DFT results

r²SCAN+rVV10 predicts that Sr2Bi3 (Immm) has a reflectivity (450 nm) of 52 %, a reflectivity (550 nm) of 54 %, a reflectivity (633 nm) of 52 % and a reflectivity (650 nm) of 50 %.

r2SCAN meta-GGA predicts that NdBe13 (Fm-3c, #226) has a reflectivity (450 nm) of 43 %, a reflectivity (550 nm) of 45 %, a reflectivity (633 nm) of 46 % and a reflectivity (650 nm) of 47 %.

r2SCAN meta-GGA predicts that Y4InSi3 (Pmm2, #25) has a reflectivity (450 nm) of 42 %, a reflectivity (550 nm) of 43 %, a reflectivity (633 nm) of 40 % and a reflectivity (650 nm) of 40 %.

r2SCAN meta-GGA gives CaAgSn2 (I4/mmm, #139) a reflectivity (450 nm) of 74 %, a reflectivity (550 nm) of 73 %, a reflectivity (633 nm) of 76 % and a reflectivity (650 nm) of 76 %.

r2SCAN meta-GGA gives ScCu4Ga2 (R-3m, #166) a reflectivity (450 nm) of 45 %, a reflectivity (550 nm) of 58 %, a reflectivity (633 nm) of 74 % and a reflectivity (650 nm) of 76 %.

r2SCAN meta-GGA predicts that Ca2NiIrZn (Imm2, #44) has a reflectivity (450 nm) of 45 %, a reflectivity (550 nm) of 46 %, a reflectivity (633 nm) of 50 % and a reflectivity (650 nm) of 51 %.

r²SCAN+rVV10 predicts that NiTiTe2 (Pmna, #53) has a reflectivity (450 nm) of 42 %, a reflectivity (550 nm) of 43 %, a reflectivity (633 nm) of 44 % and a reflectivity (650 nm) of 43 %.

r2SCAN meta-GGA predicts that La2Zn5Si3 (P4mm, #99) has a reflectivity (450 nm) of 55 %, a reflectivity (550 nm) of 55 %, a reflectivity (633 nm) of 55 % and a reflectivity (650 nm) of 54 %.

r2SCAN meta-GGA gives Sc2HfZn8 (C2/m) a reflectivity (450 nm) of 54 %, a reflectivity (550 nm) of 55 %, a reflectivity (633 nm) of 55 % and a reflectivity (650 nm) of 56 %.

r2SCAN meta-GGA predicts that Pd4GaBi5 (C2/m, #12) has a reflectivity (450 nm) of 59 %, a reflectivity (550 nm) of 60 %, a reflectivity (633 nm) of 62 % and a reflectivity (650 nm) of 62 %.

r2SCAN meta-GGA predicts that CaAgO2 (Cmme, #67) has a reflectivity (450 nm) of 32 %, a reflectivity (550 nm) of 38 %, a reflectivity (633 nm) of 50 % and a reflectivity (650 nm) of 51 %.

r2SCAN meta-GGA gives LiRuSn4 (I4/mcm, #140) a reflectivity (450 nm) of 54 %, a reflectivity (550 nm) of 53 %, a reflectivity (633 nm) of 53 % and a reflectivity (650 nm) of 54 %.

r²SCAN+rVV10 gives SbTeSe3 (P21/m) a reflectivity (450 nm) of 43 %, a reflectivity (550 nm) of 41 %, a reflectivity (633 nm) of 48 % and a reflectivity (650 nm) of 49 %.

r2SCAN meta-GGA predicts that Ba2Pd4Sn3Sb (P-4m2, #115) has a reflectivity (450 nm) of 37 %, a reflectivity (550 nm) of 55 %, a reflectivity (633 nm) of 65 % and a reflectivity (650 nm) of 65 %.

r²SCAN+rVV10 predicts that MgSn3Se4 (R-3m, #166) has a reflectivity (450 nm) of 59 %, a reflectivity (550 nm) of 58 %, a reflectivity (633 nm) of 52 % and a reflectivity (650 nm) of 52 %.

r2SCAN meta-GGA gives Sc2PtAg (Fm-3m) a reflectivity (450 nm) of 23 %, a reflectivity (550 nm) of 35 %, a reflectivity (633 nm) of 44 % and a reflectivity (650 nm) of 47 %.